Compound, Space group, Case, Method, Remark, Result
CoFe3Ni, "R3m, #160", external pressure of 1.5 GPa, DFT (PBEsol), doubtful, density of states N(E) averaged over approximately E_F ± 0.2 eV 1.452 states/eV per atom
ordered Ga0.5Al0.5N, "P4/mmm, #123", "(001) plane strained biaxially by +1.6%, remaining dimensions unchanged", DFT (PBEsol), -, strain-induced change in total energy 7.503 meV/atom; mean in-plane stress (negative in compression) 8.243 GPa